monoclinic Al$_2$As$_5$B$_3$InSb (space group Cm, No. 8) by AM05 (remark: doubtful: it includes the strain energy of another functional's geometry) => mixing energy relative to Al$_2$InB$_3$Sb$_6$ and Al$_2$InB$_3$As$_6$ in the Cm structure -36.58 meV atom⁻¹